First-principles data

Mg2CdZn2S5 (space group I-4m2, No. 119) by r2SCAN -> maximum phonon wavenumber 416 cm^-1, centroid of the phonon DOS 218 cm^-1, Debye temperature θ_D from the average phonon frequency 419 K, largest gap in the phonon spectrum 16 cm^-1, zero-point energy 40.6 meV per atom, specific heat at constant volume at 298 K 0.495 J/(g K)